DFT results

Crystal & Symmetry & Case & Method & Remark & Result \\
\hline
MgPb2SSe2 & No. 44 & - & HSEsol+SOC & - & calculated minimum direct band gap 1.152 eV \\
Bi2OS2 & No. 129 & ε_biax = +2% in the (001) plane & PET-MAD-S 1.6+D3(BJ) (machine-learned potential) & without LO-TO splitting & highest phonon wavenumber at q = 0 (without LO–TO splitting) 462 cm-1 \\
AlWTi2 & No. 225 & - & EAM (force field) & - & cell volume per atom 18 Å³/atom \\
CaPb2Br6 & R-3m & - & r²SCAN+rVV10 & - & unit-cell parameter a 4.336 Å; c 56.61 Å; volumetric mass density 5.048 g/cm^3; ⟨d_NN⟩ 2.995 Å \\
Ba2Rh2Zn & R-3m & - & r²SCAN+rVV10 & - & cell volume per atom 32 Å³/atom \\
ZrClBr2 & No. 40 & - & rev-vdW-DF2 & - & calculated band gap E_g 0.0 eV \\
MoAs2 & P-6m2 & on the lattice of CrAs2 & HSE06 & - & lowest ω_opt(Γ) (< 0 if imaginary) 198.5 cm-1 \\
Hf2N2Se & P63/mmc & - & r²SCAN & - & CBM effective mass 0.42 m_0 \\
GaRuSr2 & No. 160 & ε_biax = -1.5% in the (0001) plane & r²SCAN+rVV10 & - & DOS near E_F (about ±0.2 eV) 0.755 states/eV per atom; mean Fermi speed 3.986 10⁵ m/s; elastic strain energy 5.550 meV atom⁻¹; average in-plane stress (σ_xx + σ_yy)/2 (tensile > 0) -1.925 GPa \\
Ti2MgO4 & No. 227 & - & HSE06 & - & cell volume per atom 11 Å³/atom \\
Al7Ag & No. 47 & - & LDA & - & DOS near E_F (about ±0.2 eV) 0.398 states/eV per atom \\
Sr2NiI6 & C2/m & - & HSE06 & - & calculated band gap E_g 1.7 eV \\